Computed values

| compound | system | theory | remark | transition-state energy (relative to the separated reactants) [eV] | activation barrier (from the adsorbed state) [eV] | shift of the transition-state energy by the inhibitor (inhibited less uninhibited surface, each at its best site) [eV] | reaction energy (from the separated reactants to the adsorbed products) [eV] | reaction energy (from the separated reactants to the separated products) [eV] |
|---|---|---|---|---|---|---|---|---|
| SiOCH, modeled as methylated amorphous SiO$_{2}$ with 2.8 Si-CH$_{3}$ and 1.4 OH per nm² | reaction Ru(acac)2(CO)2 → Ru(acac)2(CO)* + CO (Ru(acac)2(CO)2 = bis(acetylacetonato)dicarbonylruthenium) at a full inhibitor layer of (dimethylamino)trimethylsilane (bound by SiMe3(NMe2) + H* → SiC3H9* + C2H7N; 0.7 per nm²), 1.45 nm² periodic slab model | ωB97M-V//r2SCAN+rVV10 | not checked against measurements; one patch of a glass that a learned potential made; the slab may have a lower form | 0.69 | 1.74 | 0.42 | 0.45 | 0.70 |